Simulation summary

Calculations on a substitutional La impurity at the Zn site in IGZO (R3m) (ordered model, q = +1, n<sub>def</sub> = 1×10²⁰ cm⁻³, T = 300 K, BTE-RTA without phonon-carrier scattering) with HSE06 (partly with r²SCAN force constants) + T-matrix and Boltzmann transport (remark: the same calculation in r2SCAN missed its lab check on dopants that give free carriers; the defect's scattering is probably a little low; the real, disordered material conducts heat much less well) yield a frequency below which phonons contribute 50% of κ<sub>L</sub> of 1.7 THz and a MFP at the 50% point of the phonon thermal conductivity accumulation function of 64 nm.